Simulation summary

rev-vdW-DF2 predicts that the band of the Si-H stretch of SiH bonded to three Si (3 modes per cell) at the reacting site after the step N-H* + HfCl4 → N-HfCl3* + HCl on Si(100)-2×1 saturated with one NH2 and one H per dimer (NH2 groups aligned on one side of the row) (1.2 nm² per periodic cell) (remark: not checked against measurements; the product may have lower forms) has a per-cell infrared absorption intensity for light polarized normal to the surface of 25 km/mol.